Computed values

hexagonal LaCuGe in #194 by PBEsol => density 7.175 g/cm³, mean distance to the nearest neighbour 2.709 Å, lattice constant a 4.282 Å, lattice constant c 8.020 Å, mean distance from the Ge site to its 3 nearest neighbours 2.472 Å